Computed values

## β-Si$_3$N$_4$(0001) with 6.0 NH$_2$/nm² and 6.0 NH/nm², band of the Hf-N stretch of N bonded to two C and Hf (mixed with the rock of CH3 bonded to N; one mode per cell) at the reacting site before the step N-Hf(NH2)(NMe2)2* + NH3 → N-Hf(NH2)2(NMe2)* + HNMe2 (earlier: Hf(NMe2)4 binds at N-H and loses NMe2 as HNMe2, then NH3 replaces the grafted group's NMe2 with NH2, releasing HNMe2), 1.5 nm² cell
DFT-PBEsol results
mean bond length ⟨r⟩ of the stretching bonds: 2.057 angstrom

## (101) surface of α-cristobalite SiO$_2$ with 4.9 Q³ silanols/nm², band of the symmetric C-H stretch of CH3 bonded to C (mixed with the symmetric C-H stretch of CH2 bonded to C and N; 2 modes per cell) at the reacting site after the step O-H* + SiMe3(NEt2) → O-SiMe2(NEt2)* + CH4, 1.6 nm² cell
r2SCAN+rVV10 results
remark: the product may have lower forms
mean bond length ⟨r⟩ of the stretching bonds: 1.093 angstrom
interatomic force constant along the bond axis, from the Cartesian Hessian: 29.9 eV/Å²
proportion of the band due to the named motion: 68 %

## clean (0001) surface of ruthenium, band of the Si-C stretch of CH3 bonded to Si (one mode per cell) at the reacting site before the step SiMe3* → SiMe2* + Me* (earlier: SiMe3(NMe2) dissociates at its bond to NMe2), 1.0 nm² cell
r2SCAN+rVV10 results
mean bond length ⟨r⟩ of the stretching bonds: 1.893 angstrom
interatomic force constant along the bond axis, from the Cartesian Hessian: 12.1 eV/Å²

## H/Si(110) (H-capped everywhere but the reacting site), band of the symmetric B-Cl stretch of Cl bonded to B (mixed with the motion of the slab's own bonds; Si-B stretch of B bonded to two Cl and Si; the lower in wavenumber of 2 such; one mode per cell) at the reacting site after the step BCl3(g) → BCl2* + Cl* (at two bonded surface atoms (bare Si and bare Si)), 1.3 nm² cell
DFT-PBEsol results
remark: the product may have lower forms
mean bond length ⟨r⟩ of the stretching bonds: 1.746 angstrom